trigonal HfZrS2Te2 [#156], I-on-Te substitution (I_{Te}) (next to 3 Hf), x_I = 25% by PBE+D3(BJ) → a-axis lattice constant 3.743 Å, cell parameter along the c axis 12.57 Å, average bond length at the dopant site (3 nearest neighbors) 2.942 Å, atomic volume change ΔΩ/Ω0 0.230 %
monoclinic Mn-Fe-Co compound MnFe2Co [#10], Ni-on-Fe substitution (Ni_{Fe}), x_Ni = 25% by DFT (PBE) → a-axis lattice constant 2.488 Å, lattice constant b 4.036 Å, cell parameter along the c axis 4.716 Å, average bond length at the dopant site (8 nearest neighbors) 2.482 Å, atomic volume change ΔΩ/Ω0 2.288 %
trigonal Ge2Si3C3Sn2 [#156] by DFT (PBEsol) → a-axis lattice constant 3.587 Å, cell parameter along the c axis 14.91 Å
tetragonal Na4H3F [#123] by DFT (PBEsol) → a-axis lattice constant 3.358 Å, cell parameter along the c axis 9.494 Å, density ρ 1.768 g/cm^3, average nearest-neighbor distance 2.353 Å, minimum atomic pair distance r_min 2.337 Å
cubic Al3GaN4 (aluminum gallium nitride) [#221], Zn-on-Ga substitution (Zn_{Ga}), on 1 of 4 sublattice sites by DFT (PBEsol) → a-axis lattice constant 4.098 Å, average bond length at the dopant site (6 nearest neighbors) 2.082 Å, atomic volume change ΔΩ/Ω0 0.199 %
monoclinic HfTiSi2 (hafnium titanium silicide) [#11] by DFT (PBEsol) → a-axis lattice constant 5.099 Å, lattice constant b 3.685 Å, cell parameter along the c axis 6.673 Å, angle between the a and c axes of the conventional cell 91.03 degrees
ScBiSb2Se6, sheet by DFT (r2SCAN) → a-axis lattice constant 4.006 Å, lattice constant b 7.118 Å, thickness d from the bottommost to the topmost atom 6.806 Å
orthorhombic SiC [#40] by DFT (PBEsol) → a-axis lattice constant 2.876 Å, lattice constant b 9.089 Å, cell parameter along the c axis 6.800 Å, density ρ 2.996 g/cm^3, average nearest-neighbor distance 1.708 Å, minimum atomic pair distance r_min 1.535 Å [experiment: SiC (carborundum): density = 3.17 g/cm³]